DFT results

crystal & system & theory & remark & infrared intensity I_⊥ (per cell, field perpendicular to the surface plane) [km/mol] \\
\hline
α-cristobalite SiO2(101) with 4.9 single silanols per nm² & band of the antisymmetric Si-Cl stretch of Cl bonded to Si (mixed with the skeletal bend at Si bonded to C, two Cl and O; one mode per cell) at the reacting site after the step O-H* + Si(nPr)Cl3 → O-Si(nPr)Cl2* + HCl, 1.6 nm² cell & r2SCAN+rVV10 & not checked against measurements; the product may have lower forms & 6.2 \\
H/Si(100)-(2×1) at 1 ML coverage (one H on each dimerized Si) & band of the Si-H stretch of SiH bonded to three Si (2 modes per cell) at the reacting site before the step Si-H* + HfI4 → Si-HfI3* + HI, slab model with a cell area of 1.2 nm² & r2SCAN+rVV10 & not checked against measurements; this method's intensities are noisy on Si and Ge, and weak ones by twofold or more & 37 \\
β-Si₃N₄(0001) covered with NH₂ (6.0 nm⁻²) and NH (6.0 nm⁻²) & band of the rock of NH2 bonded to Si (one mode per cell) at the reacting site before the step N-H* + SiH3(NiPr2) → N-SiH3* + HNiPr2, slab model with a cell area of 1.5 nm² & GGA-PBEsol & not checked against measurements; less sure, as it couples to atoms that were held & 0.1 \\